Calculated properties

Task: estimate the HSE06 hybrid DFT result for CaAl₂Te₄ (I422) (on the lattice of SrAl2Te4).
Answer: calculated band gap 2.1 eV

Q: What does AK13 give for Al₄GeAs₂Se (I4̄2m)?
A: The calculated band gap is 2.4 eV.

Q: What does HISS give for geikielite (MgTiO₃) (R3̄) (+3% biaxial strain in the (11-20) plane)?
A: The calculated band gap is 5.9 eV.
Experiment gives unstrained MgTiO3 (geikielite, R-3) a band gap of 3.7 eV.

Q: What does HSE06 hybrid DFT give for Nb₂VW (Fm3̄m)?
A: The calculated band gap is 0.0 eV.

Q: What does HSE03+SOC give for MoW3 (P2/m)?
A: The calculated band gap is 0.0 eV.

Task: estimate the mBEEF result for marcasite FeS2 (Pnnm) (at 2 GPa).
Answer: calculated band gap 1.8 eV

Task: estimate the SOGGA result for InAlPSb (R3m) (+2.4% uniaxial strain along [1-100]).
Answer: calculated band gap 0.0 eV

Q: What does HSEsol give for NiAu₂In (P4/mmm) (on the lattice of PdAu2In)?
A: The calculated band gap is 0.0 eV.